Simulation summary

near-interface Si vacancy in SiO2/Si0.75Ge0.25(001) with the Si0.75Ge0.25 strained to match Si, 2.2 Å into Si0.75Ge0.25 from interface 1, local environment 1 Ge + 3 Si | hybrid DFT (HSE06) (remark: one site in one model; shallow levels aren't counted; includes a wider rearrangement of the stack; the carrier is trapped on other atoms nearby; its rebonding leaves an atom further out short of a bond) | stable charge with the Fermi level at the VBM of Si0.75Ge0.25: 0.00 e | stable charge with the Fermi level at the CBM of Si0.75Ge0.25: -1 e
Au on Si's site near the interface of pseudomorphic Si0.75Ge0.25 on Si(001), site with 4 bonded Si neighbours, 2.0 Å into Si from interface 1 | HISS (remark: one site in one model; shallow levels aren't counted) | stable charge with the Fermi level at the VBM of Si0.75Ge0.25: 1 e | stable charge with the Fermi level at the CBM of Si0.75Ge0.25: -2 e